Computed values

| Formula | System | Functional | Remark | Binding energy (positive if bound) relative to a free H atom (Fermi level at the VBM of amorphous InGaZnO4) [eV] | Binding energy (positive if bound) relative to a free H atom (Fermi level at mid-gap of amorphous InGaZnO4) [eV] |
|---|---|---|---|---|---|
| an O vacancy with added H near the interface of amorphous SiO2 on amorphous InGaZnO4 | 5.6 Å into the amorphous SiO2 from interface 1 | r²SCAN | one site in one model; the passivant doesn't stay bonded at the defect; an unsure charge correction; its depth differs with its charge; not checked against measurements | 4.48 | 3.73 |